Calculated properties

At the r2SCAN level, CsMnCrI6 in Cmcm shows a density of 4.12 g/cc, a decomposition energy ΔEd (compound minus competing phases) of 249 meV atom⁻¹, a cohesive energy Ec of 2.39 eV per atom and a density of states at the Fermi level of 0.23 per eV per atom.
According to HSEsol, PbHgIn2Se4 in I422 has a density of 7.50 g/cc.
According to PBE, LiMgAuSn in F-43m has a density of 7.53 g/cc, a cohesive energy Ec of 2.71 eV per atom and a density of states at the Fermi level of 0.34 per eV per atom.
According to r2SCAN, Y5Pd2Sb in I4/mcm has a density of 6.28 g/cc, a decomposition energy ΔEd (compound minus competing phases) of 1 meV atom⁻¹, a cohesive energy Ec of 4.75 eV per atom and a density of states at the Fermi level of 0.63 per eV per atom.
At the optB86b-vdW level, Li4PdBr2 in R-3m shows a density of 3.21 g/cc and a decomposition energy ΔEd (compound minus competing phases) of 167 meV atom⁻¹.
According to r2SCAN, LiNiAs in P63/mmc has a density of 6.04 g/cc, a decomposition energy ΔEd (compound minus competing phases) of 117 meV atom⁻¹, a cohesive energy Ec of 3.50 eV per atom and a density of states at the Fermi level of 0.42 per eV per atom.
At the r2SCAN+rVV10 level, 6R-PbI2 in R-3m shows a density of 5.99 g/cc and a cohesive energy Ec of 2.73 eV per atom. Measurements on PbI2 (P-3m1) find a cohesive energy of 139.7 kcal/mol. Measurements on PbI2 (hexagonal, layered, P-3m1) find a density of 6.2 g/cm³.
At the r2SCAN level, half-Heusler LiMgP shows a density of 1.93 g/cc and a cohesive energy Ec of 3.13 eV per atom.
According to r2SCAN, AgF2 in I4/mcm has a density of 5.84 g/cc, a decomposition energy ΔEd (compound minus competing phases) of 23 meV atom⁻¹ and a cohesive energy Ec of 2.85 eV per atom. As measured, AgF2 (Pbca) has a density of 5.942 g/cm³ (293 K).
According to r2SCAN+U, MnReCl6 in R-3 has a density of 4.15 g/cc and a decomposition energy ΔEd (compound minus competing phases) of 58 meV atom⁻¹.
According to r2SCAN, Tl2Zn3Se4 in Ibam has a density of 6.62 g/cc and a cohesive energy Ec of 2.75 eV per atom.
At the PBEsol level, Pd3Sb in Cmcm shows a density of 11.47 g/cc and a density of states at the Fermi level of 0.57 per eV per atom.
At the PBE level, Lu2RhAl2 in Immm shows a density of 8.26 g/cc, a decomposition energy ΔEd (compound minus competing phases) of 92 meV atom⁻¹, a cohesive energy Ec of 4.81 eV per atom and a density of states at the Fermi level of 0.55 per eV per atom.
At the r2SCAN level, CaAgCuF6 in R-3 shows a density of 4.11 g/cc, a decomposition energy ΔEd (compound minus competing phases) of 86 meV atom⁻¹ and a cohesive energy Ec of 3.97 eV per atom.
At the r2SCAN level, Fe2SiB2 in I4/mmm shows a density of 6.26 g/cc, a cohesive energy Ec of 5.45 eV per atom and a density of states at the Fermi level of 0.047 per eV per atom.
At the r2SCAN level, Cu2As2O7 in C2/m shows a density of 4.74 g/cc and a decomposition energy ΔEd (compound minus competing phases) of 9 meV atom⁻¹. In the lab, Cu2As2O7 (monoclinic) shows a density of 4.67 g/cm³.
At the r2SCAN+U level, Sr2MnGeO6 in Fm-3m shows a density of 6.01 g/cc and a decomposition energy ΔEd (compound minus competing phases) of 61 meV atom⁻¹.
At the PBE level, NaYGeO4 in Cmcm shows a density of 4.25 g/cc, a decomposition energy ΔEd (compound minus competing phases) of 49 meV atom⁻¹ and a cohesive energy Ec of 5.48 eV per atom. Measurements on NaYGeO4 (γ-Ca2SiO4 type, Pna21) find a density of 4.15 g/cm³ (single crystal, X-ray density, X-ray diffraction).
According to r2SCAN, BaZnS2 in P3121 has a density of 4.09 g/cc, a decomposition energy ΔEd (compound minus competing phases) of 52 meV atom⁻¹ and a cohesive energy Ec of 4.02 eV per atom.
At the r2SCAN+rVV10 level, KAg3Te3 in Fmmm shows a density of 5.84 g/cc, a decomposition energy ΔEd (compound minus competing phases) of 82 meV atom⁻¹, a cohesive energy Ec of 2.86 eV per atom and a density of states at the Fermi level of 0.41 per eV per atom.
According to PBE, tetradymite Bi2Te2S in R-3m has a density of 6.84 g/cc, a decomposition energy ΔEd (compound minus competing phases) of -12 meV atom⁻¹ and a cohesive energy Ec of 2.88 eV per atom. Experimentally, Bi2Te2S (R-3m) has a density of 7.3 g/cm³ (tetradymite, natural mineral).
According to PBE, Rb2FeF6 in I4/mmm has a density of 3.45 g/cc, a decomposition energy ΔEd (compound minus competing phases) of -44 meV atom⁻¹ and a cohesive energy Ec of 3.96 eV per atom.
According to r2SCAN+U, CrV2O7 in C2 has a density of 3.48 g/cc.
According to r2SCAN, Ni3In2 in P63/mmc has a density of 8.93 g/cc, a decomposition energy ΔEd (compound minus competing phases) of 27 meV atom⁻¹, a cohesive energy Ec of 3.90 eV per atom and a density of states at the Fermi level of 0.44 per eV per atom.
According to r2SCAN, TbHfN2F in P3m1 has a density of 9.85 g/cc and a decomposition energy ΔEd (compound minus competing phases) of 196 meV atom⁻¹.
At the r2SCAN level, GdB5O9 in P1 shows a density of 4.80 g/cc and a cohesive energy Ec of 6.81 eV per atom.
According to r2SCAN+D4, α-As2Te3 has a density of 5.98 g/cc and a decomposition energy ΔEd (compound minus competing phases) of -3 meV atom⁻¹. In experiments on it, the density is 6 g/cm³ (monoclinic, single crystal, 293 K).
According to PBE, 24R-SiC in R3m has a density of 3.17 g/cc, a decomposition energy ΔEd (compound minus competing phases) of -204 meV atom⁻¹ and a cohesive energy Ec of 6.41 eV per atom. In the lab, SiC (2H, P63mc) shows a density of 3.214 g/cm³. In the lab, SiC (phase not stated) shows a cohesive energy of 1190 kJ/mol.
According to r2SCAN, K2MnP in P4/nmm has a density of 1.77 g/cc, a decomposition energy ΔEd (compound minus competing phases) of 39 meV atom⁻¹, a cohesive energy Ec of 2.56 eV per atom and a density of states at the Fermi level of 0.43 per eV per atom.
According to r2SCAN, K3AuGe4 in Pmmn has a density of 4.13 g/cc, a decomposition energy ΔEd (compound minus competing phases) of -53 meV atom⁻¹ and a cohesive energy Ec of 3.00 eV per atom.
At the r2SCAN level, Ti2Fe2H in Pmma shows a density of 6.12 g/cc, a decomposition energy ΔEd (compound minus competing phases) of 91 meV atom⁻¹, a cohesive energy Ec of 4.44 eV per atom and a density of states at the Fermi level of 0.50 per eV per atom.
According to r2SCAN, WRh3 in P63/mmc has a density of 14.56 g/cc, a cohesive energy Ec of 6.35 eV per atom and a density of states at the Fermi level of 0.77 per eV per atom.